CaMgAu4Sn2 [R-3m] was studied in r²SCAN, where its spectral reflectance R(λ) at 450 nm equals 61 %, its spectral reflectance R(λ) at 550 nm equals 68 %, its spectral reflectance R(λ) at 633 nm equals 70 % and its spectral reflectance R(λ) at 650 nm equals 71 %.
Sr2NiGe2 [C2/m] was studied in r²SCAN, where its spectral reflectance R(λ) at 450 nm equals 37 %, its spectral reflectance R(λ) at 550 nm equals 41 %, its spectral reflectance R(λ) at 633 nm equals 47 % and its spectral reflectance R(λ) at 650 nm equals 46 %.
Within r²SCAN, Sr2CaRh4Sb3 [P-4m2] is found to have a spectral reflectance R(λ) at 450 nm of 41 %, a spectral reflectance R(λ) at 550 nm of 48 %, a spectral reflectance R(λ) at 633 nm of 51 % and a spectral reflectance R(λ) at 650 nm of 51 %.
IrZn2Al [I4/mmm] was studied in r²SCAN, where its spectral reflectance R(λ) at 450 nm equals 45 %, its spectral reflectance R(λ) at 550 nm equals 42 %, its spectral reflectance R(λ) at 633 nm equals 42 % and its spectral reflectance R(λ) at 650 nm equals 42 %.
SrRh4Ge6 [I-42m] was studied in r²SCAN, where its spectral reflectance R(λ) at 450 nm equals 51 %, its spectral reflectance R(λ) at 550 nm equals 51 %, its spectral reflectance R(λ) at 633 nm equals 49 % and its spectral reflectance R(λ) at 650 nm equals 49 %.
TaNi5Zn4 [P4/mmm] was studied in r²SCAN, where its spectral reflectance R(λ) at 450 nm equals 47 %, its spectral reflectance R(λ) at 550 nm equals 58 %, its spectral reflectance R(λ) at 633 nm equals 63 % and its spectral reflectance R(λ) at 650 nm equals 63 %.
PtSc4Se2S [P2/m] was studied in r²SCAN, where its spectral reflectance R(λ) at 450 nm equals 26 %, its spectral reflectance R(λ) at 550 nm equals 36 %, its spectral reflectance R(λ) at 633 nm equals 37 % and its spectral reflectance R(λ) at 650 nm equals 37 %.
InTi4N3 [P6_3/mmc] was studied in r²SCAN, where its spectral reflectance R(λ) at 450 nm equals 53 %, its spectral reflectance R(λ) at 550 nm equals 63 %, its spectral reflectance R(λ) at 633 nm equals 65 % and its spectral reflectance R(λ) at 650 nm equals 64 %.
LaYInSn [Amm2] was studied in r²SCAN, where its spectral reflectance R(λ) at 450 nm equals 45 %, its spectral reflectance R(λ) at 550 nm equals 48 %, its spectral reflectance R(λ) at 633 nm equals 47 % and its spectral reflectance R(λ) at 650 nm equals 47 %.
Within r²SCAN, YPt2Sn [P6_3/mmc] is found to have a spectral reflectance R(λ) at 450 nm of 34 %, a spectral reflectance R(λ) at 550 nm of 40 %, a spectral reflectance R(λ) at 633 nm of 53 % and a spectral reflectance R(λ) at 650 nm of 54 %.
Sc2PTe2 [R-3m] was studied in r2SCAN+rVV10, where its spectral reflectance R(λ) at 450 nm equals 33 %, its spectral reflectance R(λ) at 550 nm equals 28 %, its spectral reflectance R(λ) at 633 nm equals 32 % and its spectral reflectance R(λ) at 650 nm equals 35 %.
Within r²SCAN, Ag2Au7Ge2 [Immm] is found to have a spectral reflectance R(λ) at 450 nm of 64 %, a spectral reflectance R(λ) at 550 nm of 71 %, a spectral reflectance R(λ) at 633 nm of 72 % and a spectral reflectance R(λ) at 650 nm of 72 %.
La2ZnAl7 [P-4m2] was studied in r²SCAN, where its spectral reflectance R(λ) at 450 nm equals 62 %, its spectral reflectance R(λ) at 550 nm equals 60 %, its spectral reflectance R(λ) at 633 nm equals 61 % and its spectral reflectance R(λ) at 650 nm equals 60 %.
Within r²SCAN, La2Rh3IrSi4 [P-4m2] is found to have a spectral reflectance R(λ) at 450 nm of 43 %, a spectral reflectance R(λ) at 550 nm of 44 %, a spectral reflectance R(λ) at 633 nm of 46 % and a spectral reflectance R(λ) at 650 nm of 46 %.
Within r²SCAN, La5YGa6 [Cmmm] is found to have a spectral reflectance R(λ) at 450 nm of 64 %, a spectral reflectance R(λ) at 550 nm of 64 %, a spectral reflectance R(λ) at 633 nm of 61 % and a spectral reflectance R(λ) at 650 nm of 62 %.
Within r²SCAN, TaRu2 [Pnma] is found to have a spectral reflectance R(λ) at 450 nm of 57 %, a spectral reflectance R(λ) at 550 nm of 58 %, a spectral reflectance R(λ) at 633 nm of 57 % and a spectral reflectance R(λ) at 650 nm of 57 %.
Within r²SCAN, Sc3TiPt12 [P4/mmm] is found to have a spectral reflectance R(λ) at 450 nm of 61 %, a spectral reflectance R(λ) at 550 nm of 60 %, a spectral reflectance R(λ) at 633 nm of 56 % and a spectral reflectance R(λ) at 650 nm of 56 %.
Sr2GaBi5 [I4mm] was studied in r2SCAN+rVV10, where its spectral reflectance R(λ) at 450 nm equals 68 %, its spectral reflectance R(λ) at 550 nm equals 71 %, its spectral reflectance R(λ) at 633 nm equals 71 % and its spectral reflectance R(λ) at 650 nm equals 70 %.
Ag5Au4Zn4 [I4/m] was studied in r²SCAN, where its spectral reflectance R(λ) at 450 nm equals 65 %, its spectral reflectance R(λ) at 550 nm equals 75 %, its spectral reflectance R(λ) at 633 nm equals 83 % and its spectral reflectance R(λ) at 650 nm equals 85 %.
Ba3Mg9Ag2 [Immm] was studied in r²SCAN, where its spectral reflectance R(λ) at 450 nm equals 63 %, its spectral reflectance R(λ) at 550 nm equals 66 %, its spectral reflectance R(λ) at 633 nm equals 71 % and its spectral reflectance R(λ) at 650 nm equals 71 %.
Within r²SCAN, Y4CuGe8 [Pmm2] is found to have a spectral reflectance R(λ) at 450 nm of 50 %, a spectral reflectance R(λ) at 550 nm of 52 %, a spectral reflectance R(λ) at 633 nm of 55 % and a spectral reflectance R(λ) at 650 nm of 55 %.
Rh3Ge [I4/mcm] was studied in r²SCAN, where its spectral reflectance R(λ) at 450 nm equals 61 %, its spectral reflectance R(λ) at 550 nm equals 63 %, its spectral reflectance R(λ) at 633 nm equals 65 % and its spectral reflectance R(λ) at 650 nm equals 64 %.
Ti6Ge2Si [P-62m] was studied in r²SCAN, where its spectral reflectance R(λ) at 450 nm equals 44 %, its spectral reflectance R(λ) at 550 nm equals 44 %, its spectral reflectance R(λ) at 633 nm equals 55 % and its spectral reflectance R(λ) at 650 nm equals 57 %.
Ti4ZnAl5 [P4/m] was studied in r²SCAN, where its spectral reflectance R(λ) at 450 nm equals 48 %, its spectral reflectance R(λ) at 550 nm equals 52 %, its spectral reflectance R(λ) at 633 nm equals 54 % and its spectral reflectance R(λ) at 650 nm equals 54 %.
LaPd2AsP [P4/nmm] was studied in r²SCAN, where its spectral reflectance R(λ) at 450 nm equals 45 %, its spectral reflectance R(λ) at 550 nm equals 44 %, its spectral reflectance R(λ) at 633 nm equals 40 % and its spectral reflectance R(λ) at 650 nm equals 41 %.
Within r²SCAN, Zr5AgGe3 [P63/mcm] is found to have a spectral reflectance R(λ) at 450 nm of 44 %, a spectral reflectance R(λ) at 550 nm of 52 %, a spectral reflectance R(λ) at 633 nm of 52 % and a spectral reflectance R(λ) at 650 nm of 52 %.
Within r²SCAN, TiWP2 [P-3m1] is found to have a spectral reflectance R(λ) at 450 nm of 47 %, a spectral reflectance R(λ) at 550 nm of 53 %, a spectral reflectance R(λ) at 633 nm of 57 % and a spectral reflectance R(λ) at 650 nm of 58 %.
Within r²SCAN, Sr2Mg4GaSn3 [P-4m2] is found to have a spectral reflectance R(λ) at 450 nm of 53 %, a spectral reflectance R(λ) at 550 nm of 49 %, a spectral reflectance R(λ) at 633 nm of 39 % and a spectral reflectance R(λ) at 650 nm of 39 %.
Within r²SCAN, Hf5ZrRu6 [Cmmm] is found to have a spectral reflectance R(λ) at 450 nm of 46 %, a spectral reflectance R(λ) at 550 nm of 50 %, a spectral reflectance R(λ) at 633 nm of 53 % and a spectral reflectance R(λ) at 650 nm of 54 %.
Within r²SCAN, Fe2RhPd3 [Cmmm] is found to have a spectral reflectance R(λ) at 450 nm of 64 %, a spectral reflectance R(λ) at 550 nm of 66 %, a spectral reflectance R(λ) at 633 nm of 66 % and a spectral reflectance R(λ) at 650 nm of 67 %.
ScNi2In [P63/mmc] was studied in r²SCAN, where its spectral reflectance R(λ) at 450 nm equals 45 %, its spectral reflectance R(λ) at 550 nm equals 39 %, its spectral reflectance R(λ) at 633 nm equals 52 % and its spectral reflectance R(λ) at 650 nm equals 54 %.
Within r²SCAN, RhIrPt2 [I-4m2] is found to have a spectral reflectance R(λ) at 450 nm of 76 %, a spectral reflectance R(λ) at 550 nm of 79 %, a spectral reflectance R(λ) at 633 nm of 79 % and a spectral reflectance R(λ) at 650 nm of 80 %.